With PBEsol, we obtain for the band of the symmetric Si-C stretch of CH3 bonded to Si (mixed with the motion of the slab's own bonds; one mode per cell) at the reacting site after the step O-H* + SiMe3(NMe2) → O-SiMe2(NMe2)* + CH4 on amorphous SiO2 surface carrying 4.1 × 10¹⁴ OH/cm² (cell covering 1.5 square nanometres) (remark: such values missed their lab check in r2SCAN+rVV10; one small patch, and a learned potential made the glass; the product may have lower forms; less sure, as it couples to atoms that were held) a harmonic frequency of 705 cm⁻¹. With r2SCAN+rVV10, we obtain for a gain peak (mostly the antisymmetric N-H stretch of weakly hydrogen-bonded NH2 bonded to Si) in the infrared difference spectrum (after less before, reacting groups only, field normal to the surface, 20 cm-1 line width) of the step N-H* + Si(nPr)Cl3 → N-Si(nPr)Cl2* + HCl on β-Si3N4(0001) with 6.0 NH2 and 6.0 NH per nm² (1.5 nm² cell) (remark: such values missed their lab check in r2SCAN+rVV10; the product may have lower forms) a harmonic frequency of 3606 cm⁻¹.